{"formula": "Br3PbTl (100)", "sg": "No. 63", "case": "film thickness 8.7 Å", "xc": "r²SCAN+rVV10", "ionization potential [eV]": 6.27}
{"formula": "AsBiLa2 (11-20)", "sg": "No. 166", "case": "film thickness 8.9 Å", "xc": "r²SCAN+SOC", "ionization potential [eV]": 3.40}